DFT results

Calculations on an O atom (bonded to 2 Ga and 1 Zn; 3.54 Å from the defect) at an O vacancy holding one H (charge -1; as H on metal; the missing O was bonded to 1 In and 2 Zn; nearest metals Zn at 1.9 Å, In at 2.4 Å, Zn at 2.8 Å, Ga at 3.2 Å and Ga at 3.4 Å) in low-density non-crystalline InGaZnO4 (mass density 5.24 g/cm³) with LAK on r2SCAN geometries (remark: such values missed their lab check; a learned potential made the glass; metals trap two of the electrons, and in HSE06 such forms are almost never as stable as charge +1) yield a ¹⁷O quadrupole coupling constant (C_Q) of 4.95 MHz.